Computed values

[r²SCAN] tetragonal Tb2Ni2Sn [P4/mbm, tetragonal]: formation energy = -0.6 eV per atom
[r²SCAN] hexagonal Li2AgAs [P63/mmc, hexagonal]: formation energy = -0.6 eV per atom
[r²SCAN] rhombohedral CuRhS2 [R3m, rhombohedral]: formation energy = -0.5 eV per atom
[r²SCAN+U+rVV10] monoclinic YCrBr6 [C2, monoclinic]: formation energy = -1.5 eV per atom
[r²SCAN] hexagonal Ca3Rh9Sn3Si2 [P-62m, hexagonal]: formation energy = -0.7 eV per atom
[r²SCAN+rVV10] rhombohedral HgGe2I4 [R-3m, rhombohedral]: formation energy = -0.2 eV per atom
[r²SCAN+U+rVV10] monoclinic V2O3(OH)2 [C2/m, monoclinic]: formation energy = -2.0 eV per atom
[r²SCAN] tetragonal Gd5In3 [I4/mcm, tetragonal]: formation energy = -0.5 eV per atom
[r²SCAN] orthorhombic Cu4HgF12 [Immm, orthorhombic]: formation energy = -1.7 eV per atom
[r²SCAN] rhombohedral Ca3Cu2Zn7 [R-3m, rhombohedral]: formation energy = -0.2 eV per atom
[r²SCAN+rVV10] tetragonal BaCuBr4 [I-4m2, tetragonal]: formation energy = -1.4 eV per atom
[r²SCAN+rVV10] monoclinic K2LaNpS4 [P2/m, monoclinic]: formation energy = -2.1 eV per atom